DFT results

At the LAK on r²SCAN geometries level, an O atom (bonded to 2 Ga at 1.81 to 1.82 Å) in amorphous In-Ga oxide (In:Ga = 1:5) (defect-free, quenched sample 8) (remark: such values missed their lab check; a learned potential made the glass; the sign means little, as η is near 1) shows a ¹⁷O NMR quadrupolar coupling parameter C_Q of -4.69 MHz.